First-principles data

[PBE0] ThSi2-type USi2: m_spin(U) = 2.34 μB